Calculated properties

formula; system; theory; remark; result
amorphous In-Zn oxide (In:Zn = 5:1); "O atom (neighbours In at 2.04 Å (which has 5 O), In at 2.12 Å (5 O), In at 2.27 Å (6 O), Zn at 2.35 Å (5 O); 2.58 Å from the defect) at an O vacancy (charge +2; the missing O was bonded to 3 In and 1 Zn; nearest metals Zn at 2.1 Å, In at 2.4 Å, In at 2.5 Å, In at 2.6 Å and In at 3.1 Å)"; r2SCAN with half a core hole; "such values missed their lab check; a learned potential made the glass"; "E_onset(with defect) − E_onset(without defect) for the same atom's O K-edge absorption -0.36 eV; shift in the center of gravity of the O K-edge absorption relative to the same atom without the defect -0.23 eV"
indium gallium oxide (amorphous, 1 In per 1 Ga); "O atom (neighbours Ga at 1.98 Å (which has 5 O), In at 2.03 Å (4 O), In at 2.16 Å (5 O); 2.78 Å from the defect) at an O vacancy (charge +2; the missing O was bonded to 1 In and 2 Ga; nearest metals In at 2.4 Å, Ga at 2.9 Å, In at 3.3 Å, Ga at 3.4 Å and Ga at 3.5 Å)"; r2SCAN with a full core hole; "such values missed their lab check; a learned potential made the glass; includes a lasting rearrangement of the glass"; "E_onset(with defect) − E_onset(without defect) for the same atom's O K-edge absorption -1.07 eV; shift in the center of gravity of the O K-edge absorption relative to the same atom without the defect -0.17 eV"
amorphous In-Ga-Zn-O (In:Ga:Zn = 4:1:1); "O atom (of a hydroxyl; neighbours In at 2.21 Å (which has 6 O), In at 2.25 Å (6 O), In at 2.30 Å (6 O); H at 1.018 Å; 1.02 Å from the defect) at interstitial H (charge +1; as a hydroxyl; nearest metals In at 2.5 Å, In at 2.6 Å, In at 2.6 Å, In at 2.7 Å and Ga at 2.8 Å)"; LAK with a full core hole on r2SCAN geometries; "such values missed their lab check; a learned potential made the glass"; "E_onset(with defect) − E_onset(without defect) for the same atom's O K-edge absorption 1.84 eV; shift in the center of gravity of the O K-edge absorption relative to the same atom without the defect 1.04 eV"
non-crystalline Ga2O3; "O atom (neighbours Ga at 1.88 Å (which has 4 O), Ga at 1.93 Å (4 O), Ga at 1.94 Å (5 O); 2.36 Å from the defect) at an O vacancy (charge 0; the missing O was bonded to 3 Ga; nearest metals Ga at 1.5 Å, Ga at 1.6 Å, Ga at 2.1 Å, Ga at 3.2 Å and Ga at 3.4 Å)"; r2SCAN with half a core hole; "such values missed their lab check; a learned potential made the glass"; "E_onset(with defect) − E_onset(without defect) for the same atom's O K-edge absorption -0.60 eV; shift in the center of gravity of the O K-edge absorption relative to the same atom without the defect -0.19 eV"
amorphous In-Ga-Zn oxide (In:Ga:Zn = 1:3:6); "O atom (neighbours Ga at 1.80 Å (which has 4 O), Zn at 1.91 Å (4 O), Zn at 1.92 Å (5 O); 3.78 Å from the defect) at an O vacancy (charge 0; the missing O was bonded to 2 Ga and 1 Zn; nearest metals Ga at 1.0 Å, Ga at 2.0 Å, Zn at 2.4 Å, Zn at 3.1 Å and Zn at 3.6 Å)"; r2SCAN with half a core hole; "such values missed their lab check; a learned potential made the glass"; "E_onset(with defect) − E_onset(without defect) for the same atom's O K-edge absorption -0.08 eV; shift in the center of gravity of the O K-edge absorption relative to the same atom without the defect 0.08 eV"
a-InGaZnO4 (low density, 5.53 g/cc); "O atom (neighbours Ga at 1.91 Å (which has 4 O), Zn at 1.98 Å (4 O), Zn at 2.12 Å (4 O), Zn at 2.13 Å (5 O); 2.46 Å from the defect) at an O vacancy (charge +2; the missing O was bonded to 1 In, 1 Ga and 2 Zn; nearest metals Zn at 1.5 Å, Ga at 2.3 Å, In at 2.4 Å, Ga at 3.2 Å and Zn at 3.3 Å)"; r2SCAN with a full core hole; "such values missed their lab check; a learned potential made the glass"; "E_onset(with defect) − E_onset(without defect) for the same atom's O K-edge absorption -0.19 eV; shift in the center of gravity of the O K-edge absorption relative to the same atom without the defect -0.66 eV"
amorphous In-Ga-Zn oxide (In:Ga:Zn = 3:1:2); "O atom (of a hydroxyl; neighbours Zn at 1.88 Å (which has 4 O), Zn at 1.97 Å (5 O); H at 0.972 Å; 0.97 Å from the defect) at interstitial H (charge +1; as a hydroxyl; nearest metals Zn at 2.3 Å, Zn at 2.5 Å, Zn at 2.8 Å, Ga at 3.1 Å and Zn at 3.1 Å)"; r2SCAN with a full core hole; "such values missed their lab check; a learned potential made the glass"; "E_onset(with defect) − E_onset(without defect) for the same atom's O K-edge absorption 2.33 eV; shift in the center of gravity of the O K-edge absorption relative to the same atom without the defect 1.11 eV"
indium gallium oxide (amorphous, 1 In per 5 Ga); "O atom (neighbours Ga at 1.84 Å (which has 4 O), In at 2.13 Å (5 O), In at 2.18 Å (6 O); 2.51 Å from the defect) at an O vacancy (charge 0; the missing O was bonded to 1 In and 2 Ga; nearest metals Ga at 1.5 Å, Ga at 1.7 Å, In at 2.2 Å, Ga at 3.5 Å and Ga at 3.6 Å)"; LAK with a full core hole on r2SCAN geometries; "such values missed their lab check; a learned potential made the glass"; "E_onset(with defect) − E_onset(without defect) for the same atom's O K-edge absorption -0.42 eV; shift in the center of gravity of the O K-edge absorption relative to the same atom without the defect -0.17 eV"
gallium zinc oxide (amorphous, 2 Ga per 1 Zn); "O atom (of a hydroxyl; neighbours Ga at 1.84 Å (which has 4 O), Zn at 1.89 Å (4 O); H at 0.987 Å; 0.99 Å from the defect) at interstitial H (charge +1; as a hydroxyl; nearest metals Zn at 2.4 Å, Ga at 2.5 Å, Ga at 2.8 Å, Ga at 2.8 Å and Ga at 2.9 Å)"; r2SCAN with half a core hole; "such values missed their lab check; a learned potential made the glass; includes a lasting rearrangement of the glass"; "E_onset(with defect) − E_onset(without defect) for the same atom's O K-edge absorption 1.62 eV; shift in the center of gravity of the O K-edge absorption relative to the same atom without the defect 1.46 eV"
amorphous In-Ga oxide (In:Ga = 2:1); "O atom (neighbours Ga at 2.02 Å (which has 5 O), Ga at 2.02 Å (5 O), In at 2.11 Å (5 O), In at 2.36 Å (6 O); 3.03 Å from the defect) at an O vacancy (charge 0; the missing O was bonded to 2 In and 2 Ga; nearest metals In at 1.8 Å, Ga at 1.8 Å, In at 2.1 Å, Ga at 2.3 Å and Ga at 3.7 Å)"; LAK with a full core hole on r2SCAN geometries; "such values missed their lab check; a learned potential made the glass"; "E_onset(with defect) − E_onset(without defect) for the same atom's O K-edge absorption -0.03 eV; shift in the center of gravity of the O K-edge absorption relative to the same atom without the defect 0.19 eV"
indium zinc oxide (amorphous, 2 In per 1 Zn); "O atom (of a hydroxyl; neighbours In at 2.22 Å (which has 6 O), In at 2.25 Å (6 O), In at 2.37 Å (6 O); H at 0.983 Å; 0.98 Å from the defect) at interstitial H (charge +1; as a hydroxyl; nearest metals In at 2.7 Å, In at 2.8 Å, Zn at 2.8 Å, In at 2.9 Å and In at 3.1 Å)"; r2SCAN with half a core hole; "such values missed their lab check; a learned potential made the glass"; "E_onset(with defect) − E_onset(without defect) for the same atom's O K-edge absorption 1.97 eV; shift in the center of gravity of the O K-edge absorption relative to the same atom without the defect 1.17 eV"
amorphous In-Ga-Zn-O (In:Ga:Zn = 3:1:1); O atom (of those within 4 Å) whose 1s level changes most at an O vacancy (charge +2); LAK with a full core hole on r2SCAN geometries; "such values missed their lab check; a learned potential made the glass; some sites aren't minima in HSE06; some sites include a lasting rearrangement of the glass"; "ΔE_onset(O K-edge), defect minus pristine at the same atom, mean of 4 sites bonded to 3 In -0.13 eV; ΔE_onset(O K-edge), defect minus pristine at the same atom, mean of 4 sites bonded to 4 In -0.48 eV; shift of the O K-edge absorption onset relative to the same atom without the defect, mean over the 5 sites bonded to 1 In, 1 Ga and 1 Zn -0.51 eV; O K-edge absorption centroid shift relative to the same atom without the defect, averaged over 34 sites -0.11 eV; O K-edge absorption centroid shift relative to the same atom without the defect, minimum over 34 sites -0.38 eV; change in centroid energy of an atom's O K-edge absorption on introducing the defect, highest of 34 sites 0.22 eV"